Calculated properties

We ran r²SCAN on tetragonal RuFeZr₂ (P4/mmm) and found that its absorption cross section per particle volume (C_abs/V) for a small sphere immersed in water, 400 to 700 nm is 10 μm²/μm³ and its absorption cross section per particle volume (C_abs/V) for a small sphere immersed in water, 700 to 1350 nm is 4.5 μm²/μm³.

We ran r2SCAN+rVV10 on tetragonal AuRhBaSb₂ (P4/nmm) and found that its absorption cross section per particle volume (C_abs/V) for a small sphere immersed in water, 400 to 700 nm is 23 μm²/μm³ and its absorption cross section per particle volume (C_abs/V) for a small sphere immersed in water, 700 to 1350 nm is 8.9 μm²/μm³.

When orthorhombic ZrHf₄N₆ (Cmcm) is calculated with r²SCAN, the absorption cross section per particle volume (C_abs/V) for a small sphere immersed in water, 400 to 700 nm is 14 μm²/μm³ and the absorption cross section per particle volume (C_abs/V) for a small sphere immersed in water, 700 to 1350 nm is 14 μm²/μm³.

We ran r²SCAN on rhombohedral AlGaCu₆Ba₂ (R-3m) and found that its absorption cross section per particle volume (C_abs/V) for a small sphere immersed in water, 400 to 700 nm is 27 μm²/μm³ and its absorption cross section per particle volume (C_abs/V) for a small sphere immersed in water, 700 to 1350 nm is 4.4 μm²/μm³.

We ran r²SCAN on orthorhombic IrMgAs (Pnma) and found that its absorption cross section per particle volume (C_abs/V) for a small sphere immersed in water, 400 to 700 nm is 14 μm²/μm³ and its absorption cross section per particle volume (C_abs/V) for a small sphere immersed in water, 700 to 1350 nm is 5.4 μm²/μm³.

When tetragonal BiAg₂NaO₄ (P4/nmm) is calculated with r²SCAN, the absorption cross section per particle volume (C_abs/V) for a small sphere immersed in water, 400 to 700 nm is 14 μm²/μm³ and the absorption cross section per particle volume (C_abs/V) for a small sphere immersed in water, 700 to 1350 nm is 11 μm²/μm³.

We ran r²SCAN on La6RhIr2N (R3) and found that its absorption cross section per particle volume (C_abs/V) for a small sphere immersed in water, 400 to 700 nm is 14 μm²/μm³ and its absorption cross section per particle volume (C_abs/V) for a small sphere immersed in water, 700 to 1350 nm is 6.7 μm²/μm³.

We ran r2SCAN+rVV10 on CaLa2CBi (P4/mmm) and found that its absorption cross section per particle volume (C_abs/V) for a small sphere immersed in water, 400 to 700 nm is 11 μm²/μm³ and its absorption cross section per particle volume (C_abs/V) for a small sphere immersed in water, 700 to 1350 nm is 10 μm²/μm³.

We ran r²SCAN on TiTa3Al2C2 (P3m1) and found that its absorption cross section per particle volume (C_abs/V) for a small sphere immersed in water, 400 to 700 nm is 13 μm²/μm³ and its absorption cross section per particle volume (C_abs/V) for a small sphere immersed in water, 700 to 1350 nm is 5.3 μm²/μm³.

We ran r²SCAN on hexagonal PtZr₆Si₂ (P-62m) and found that its absorption cross section per particle volume (C_abs/V) for a small sphere immersed in water, 400 to 700 nm is 15 μm²/μm³ and its absorption cross section per particle volume (C_abs/V) for a small sphere immersed in water, 700 to 1350 nm is 4.8 μm²/μm³.

We ran r²SCAN on tetragonal AlZnHf₆ (P4/mmm) and found that its absorption cross section per particle volume (C_abs/V) for a small sphere immersed in water, 400 to 700 nm is 14 μm²/μm³ and its absorption cross section per particle volume (C_abs/V) for a small sphere immersed in water, 700 to 1350 nm is 3.8 μm²/μm³.

We ran r²SCAN on tetragonal Cu₃Pt₄Sb (I4/mmm) and found that its absorption cross section per particle volume (C_abs/V) for a small sphere immersed in water, 400 to 700 nm is 16 μm²/μm³ and its absorption cross section per particle volume (C_abs/V) for a small sphere immersed in water, 700 to 1350 nm is 5.4 μm²/μm³.